Simulation summary

## gaseous NbMe2⁻, quintet, anion of: dimethylniobium
PBE0-D3(BJ)//ωB97X-D3(BJ) results
remark: a ground state's spin is unsure
electronic energy of the triplet state with respect to the quintet state: 0.28 eV

## gaseous W(CO)(NH3), name: ammine(carbonyl)tungsten
PBE0-D3(BJ)//ωB97X-D3(BJ) results
remark: the triplet is spin-contaminated, so the true gap may differ much
electronic energy of the triplet state with respect to the quintet state: 0.32 eV

## gaseous WH3⁺, quintet, rearranged, cation of: tungsten trihydride
ωB97M-V//ωB97X-D3(BJ) results
remark: a ground state's spin is unsure
electronic energy of the triplet state with respect to the quintet state: 0.10 eV

## gaseous V(NEtMe), name: (ethylmethylamido)vanadium
B2GP-PLYP-D3(BJ)//ωB97X-D3(BJ) results
remark: the triplet is spin-contaminated, so the true gap may differ much
electronic energy of the triplet state with respect to the quintet state: 0.46 eV

## gaseous CoF2(NH2), name: amidodifluorocobalt
r2SCAN-D4//ωB97X-D3(BJ) results
electronic energy of the triplet state with respect to the quintet state: 0.39 eV

## gaseous RuF2Cl⁺, quintet, cation of: chlorodifluororuthenium
B2GP-PLYP-D3(BJ)//ωB97X-D3(BJ) results
remark: a ground state's spin is unsure
electronic energy of the triplet state with respect to the quintet state: 0.12 eV

## gaseous CoO(OH), name: hydroxooxocobalt
ωB97M-V//ωB97X-D3(BJ) results
remark: the triplet is spin-contaminated, so the true gap may differ much
electronic energy of the triplet state with respect to the quintet state: 0.35 eV

## gaseous WH3⁻, quintet, anion of: tungsten trihydride
ωB97M-V//ωB97X-D3(BJ) results
electronic energy of the triplet state with respect to the quintet state: 0.50 eV

## gaseous FeOF2, name: difluorooxoiron
r2SCAN-D4//ωB97X-D3(BJ) results
remark: the triplet is spin-contaminated, so the true gap may differ much
electronic energy of the triplet state with respect to the quintet state: 0.19 eV

## gaseous ReO⁺, quintet, cation of: rhenium monoxide
B2GP-PLYP-D3(BJ)//ωB97X-D3(BJ) results
remark: a ground state's spin is unsure
electronic energy of the triplet state with respect to the quintet state: -0.37 eV

## gaseous Nb(OH), name: hydroxoniobium
PBE0-D3(BJ)//ωB97X-D3(BJ) results
remark: the triplet is spin-contaminated, so the true gap may differ much
electronic energy of the triplet state with respect to the quintet state: 0.70 eV

## gaseous RuHF, name: fluorohydridoruthenium
B2GP-PLYP-D3(BJ)//ωB97X-D3(BJ) results
remark: a ground state's spin is unsure
electronic energy of the triplet state with respect to the quintet state: 0.29 eV